Simulation summary

MgZn4O5 (R3m) by DFT (PBE) → formation enthalpy -1.65 eV/atom
NbOI2 (C2), -2% uniaxial strain along [001] by r2SCAN+rVV10 → min. optical phonon freq. at Γ (imag. as negative) 53.72 cm-1